Calculated properties

formula  symmetry  case  theory  lattice constant a [Å]  lattice constant c [Å]  mean distance from the doped site to its 6 nearest neighbours [Å]
KNbO3  P4mm  antimony incorporated on the niobium sublattice, doped with 25% antimony  HSE06 hybrid DFT  3.969  4.005  1.994